Calculations on CsCaN3O6 in R3 with r2SCAN yield a static εr of 5.0.

With PBEsol, we obtain for Sr2Ag2MgO2Se2 in I4/mmm a θD^el of 332.6 K.

Calculations on RuAl2 in I4/mmm with r2SCAN yield a V/N of 13.7 Å3/atom.

With OFR2, we obtain for NiAuIn4 in P4/mmm a DOS within ~0.2 eV of EF of 0.379 states/eV per atom.